DFT results

rev-vdW-DF2 predicts that HCN on C/Ir(111) at an C precoverage of 3.9 atoms/nm² (1.03 nm² of surface per periodic cell) (remark: the search may have missed a lower arrangement of the layer) has a shortest bond from adsorbate N to surface Ir of 1.95 Å, a C-H bond length within the adsorbate of 1.07 Å and a C-N bond length within the adsorbate of 1.16 Å.